Simulation summary

1. MgSiO3 [C2/m], +2.4% biaxial strain in the (001) plane: HSE06+BSE E_B of the lowest-lying direct exciton 0.808 eV, spectral position of the lowest-energy bright exciton 5.644 eV, refractive index at λ = 589 nm from the Bethe–Salpeter equation 1.750 [measured: unstrained MgSiO3 (enstatite): refractive index = 1.66 (at 589 nm, single listed value)]
2. BaSrCa2O2S2 [P3m1], on the lattice of BaSrCd2O2S2: HSE06+BSE E_B of the lowest-lying direct exciton 0.796 eV, spectral position of the lowest-energy bright exciton 4.106 eV, refractive index at λ = 589 nm from the Bethe–Salpeter equation 2.147
3. anticotunnite lithium oxide, uniaxial [010] strain of -1%: HSE06+BSE E_B of the lowest-lying direct exciton 0.965 eV, spectral position of the lowest-energy bright exciton 6.647 eV, refractive index at λ = 589 nm from the Bethe–Salpeter equation 1.807 [measured: unstrained Li2O (antifluorite (C1), Fm-3m): refractive index = 1.644 (at 589 nm)]
4. Zr2SiGeO8 [I-4m2], (110)-plane biaxial strain: +2%: G0W0+BSE E_B of the lowest-lying direct exciton 0.731 eV, spectral position of the lowest-energy bright exciton 6.561 eV, refractive index at λ = 589 nm from the Bethe–Salpeter equation 2.043
5. TeCl3 [Cm], P = 4 GPa: HSE06+BSE E_B of the lowest-lying direct exciton 0.791 eV, spectral position of the lowest-energy bright exciton 3.059 eV, refractive index at λ = 589 nm from the Bethe–Salpeter equation 2.514
6. Rb3CrO3F3 [R3], keeping the Rb3MoO3F3 lattice: HSE06+BSE E_B of the lowest-lying direct exciton 3.900 eV, spectral position of the lowest-energy bright exciton 2.629 eV
7. NaAgF6 [R-3], uniaxial [1-100] strain of -1%: G0W0+BSE E_B of the lowest-lying direct exciton 3.769 eV
8. sulfur dioxide (SO2) [P2_1]: HSE06+BSE E_B of the lowest-lying direct exciton 4.066 eV, spectral position of the lowest-energy bright exciton 3.485 eV
9. LiTl2AlCl6 [Fm-3m]: HSE06+BSE E_B of the lowest-lying direct exciton 0.510 eV, refractive index at λ = 589 nm from the Bethe–Salpeter equation 2.133
10. Ba2SrNb2O8 [R-3m], on the lattice of Ba2SrV2O8: HSE06+BSE E_B of the lowest-lying direct exciton 1.004 eV, spectral position of the lowest-energy bright exciton 5.389 eV, refractive index at λ = 589 nm from the Bethe–Salpeter equation 2.030
11. LuScAs2O8 [I-4m2]: HSE06+BSE (remark: doubtful) E_B of the lowest-lying direct exciton 0.671 eV, refractive index at λ = 589 nm from the Bethe–Salpeter equation 1.965
12. K2NiF4-type Rb2MgF4 [I4/mmm], +1% uniaxial strain along [100]: HSE06+BSE E_B of the lowest-lying direct exciton 1.552 eV, spectral position of the lowest-energy bright exciton 7.034 eV, refractive index at λ = 589 nm from the Bethe–Salpeter equation 1.502
13. hafnium silicate (HfSiO4) [I4_1/amd]: HSE06+BSE E_B of the lowest-lying direct exciton 1.036 eV, spectral position of the lowest-energy bright exciton 6.588 eV, refractive index at λ = 589 nm from the Bethe–Salpeter equation 2.011
14. tin dioxide (SnO2) [Ama2]: HSE06+BSE E_B of the lowest-lying direct exciton 1.167 eV, spectral position of the lowest-energy bright exciton 2.973 eV, refractive index at λ = 589 nm from the Bethe–Salpeter equation 1.865 [measured: SnO2 (cassiterite, P42/mnm): refractive index = 2.04 (at 589 nm, mean over polarisations); SnO2 (rutile, P42/mnm): exciton binding energy = 0.033 eV (single crystal, 1.3 K, Rydberg of series n = 2 to 5, exciton absorption series)]
15. Ca2HgF6 [Immm], (001)-plane biaxial strain: +2.4%: HSE06+BSE E_B of the lowest-lying direct exciton 1.699 eV, refractive index at λ = 589 nm from the Bethe–Salpeter equation 1.658
16. CrVO4-type aluminum phosphate: HSE06+BSE E_B of the lowest-lying direct exciton 0.660 eV, spectral position of the lowest-energy bright exciton 6.757 eV, refractive index at λ = 589 nm from the Bethe–Salpeter equation 1.719 [measured: AlPO4 (berlinite, P3121): refractive index = 1.524 (mean of ordinary and extraordinary indices, wavelength not clearly stated)]
17. LaCN2Cl [P21/m]: HSE06+BSE (remark: doubtful) E_B of the lowest-lying direct exciton 0.808 eV, spectral position of the lowest-energy bright exciton 4.157 eV, refractive index at λ = 589 nm from the Bethe–Salpeter equation 2.237
18. strontium peroxide (SrO2) [C2/c], P = 10 GPa: HSE06+BSE E_B of the lowest-lying direct exciton 1.559 eV, refractive index at λ = 589 nm from the Bethe–Salpeter equation 1.895
19. zirconium germanate (ZrGeO4) [C222_1], keeping the TiGeO4 lattice: HSE06+BSE E_B of the lowest-lying direct exciton 1.339 eV, spectral position of the lowest-energy bright exciton 5.120 eV, refractive index at λ = 589 nm from the Bethe–Salpeter equation 1.752
20. LaInF6 [R-3]: HSE06+BSE (remark: doubtful) E_B of the lowest-lying direct exciton 2.531 eV, spectral position of the lowest-energy bright exciton 6.112 eV, refractive index at λ = 589 nm from the Bethe–Salpeter equation 1.458
21. LiSr2O6I [R-3]: HSE06+BSE E_B of the lowest-lying direct exciton 1.343 eV, refractive index at λ = 589 nm from the Bethe–Salpeter equation 1.928
22. BNbO4 [F-43m]: G0W0+BSE E_B of the lowest-lying direct exciton 2.112 eV, spectral position of the lowest-energy bright exciton 5.510 eV, refractive index at λ = 589 nm from the Bethe–Salpeter equation 1.687
23. RbBrF2 [P6_3/mmc], (0001)-plane biaxial strain: -1%: HSE06+BSE E_B of the lowest-lying direct exciton 3.631 eV, spectral position of the lowest-energy bright exciton 3.293 eV
24. Zr2TiSiO8 [C222]: G0W0+BSE E_B of the lowest-lying direct exciton 0.855 eV, spectral position of the lowest-energy bright exciton 3.852 eV, refractive index at λ = 589 nm from the Bethe–Salpeter equation 2.188